First-principles data

r2SCAN+rVV10 run on Sr2Y2As3Cl [R-3m] finished: heat of formation = -1.88 eV per atom
hybrid DFT (HSE06) run on Tl3BaInTe3 [Fmm2] finished: computed VBM–CBM gap = 0.41 eV